Simulation summary

thermal atomic layer deposition of CoSi₂ on the Co/Si-terminated (110) surface of CoSi₂ by sequential exposure to Co(tmeda)Cl₂ and SiH₄, doses: 10 Pa for 2 s then 100 Pa for 10 s, with 5 s purges, tmeda: tetramethylethylenediamine
functional: a mean-field microkinetic model on rev-vdW-DF2 (worse than guessing on published processes)
remark: this model missed its lab check; growth from the precursor alone may be false; the model has no sink for the precursor's carbon, so any that stays limits growth; some by-products' volatility is assumed; saturation is unsure, as dense layers rebuild the surface; self-limited growth; the amount may depend on the film's assumed reach
net growth per cycle (GPC) of Co at 300 °C: 18 atoms/nm²
net growth per cycle (GPC) of Si at 300 °C: 36 atoms/nm²

thermal ALD of Co on Co(0001) from CoCp(CO)2, then H2O, doses: 10 Pa for 2 s then 100 Pa for 10 s, with 5 s purges
functional: a mean-field microkinetic model on r2SCAN+rVV10//rev-vdW-DF2 (worse than guessing on published processes)
remark: this model missed its lab check; the model has no sink for the precursor's carbon, so any that stays limits growth; no growth of Co, with solid C favoured; that may be false, as this functional puts deposition too far uphill; a gap in growth may be false, as a full layer can jam in the model
net growth per cycle (GPC) of Co at 200 °C: 0.00 atoms/nm²